When bismuth disulfide in #12 (carriers: electrons, per-atom: 0.05) is calculated with GGA-PBEsol, the critical temperature for superconductivity at an electron doping concentration of 0.05 per atom is 5.3 K, the superconducting critical temperature T_c at an electron doping of 0.05 per atom (anisotropic theory) is 5.6 K, the electron-phonon coupling strength with 0.05 extra electrons per atom is 0.81 and the logarithmic moment ω_log of the Eliashberg function at a doping level of 0.05 e⁻/atom is 10.3 meV.

We ran GGA-PBEsol on Cu2ZnO4 in I41/amd (carriers: electrons, per-atom: 0.05) and found that its critical temperature for superconductivity at an electron doping concentration of 0.05 per atom is 0.0 K, its superconducting critical temperature T_c at an electron doping of 0.05 per atom (anisotropic theory) is 0.2 K, its electron-phonon coupling strength with 0.05 extra electrons per atom is 0.28 and its logarithmic moment ω_log of the Eliashberg function at a doping level of 0.05 e⁻/atom is 30.2 meV.